formula  symmetry  functional  shear modulus of elasticity [GPa]  Young's modulus [GPa]
Mo4SiTe8  F-43m  r²SCAN+rVV10  49  119
intermetallic ZrTaOs2  Fm-3m  r²SCAN+rVV10  72  199
titanium aluminum germanide TiAl2Ge  I-4m2  LDA  85  205
intermetallic NiAuAl  P4/nmm  r²SCAN+rVV10  32  91